Computed values

Rh solute at the Σ5(310)[001] STGB in fcc Cu, Cu substitutional site, 3.3 Å off the boundary plane, 1 solute/0.81 nm² by r²SCAN (remark: this method missed its lab check) => solute segregation energy, referenced to a substitutional site in bulk Cu (negative values favour segregation) 0.02 eV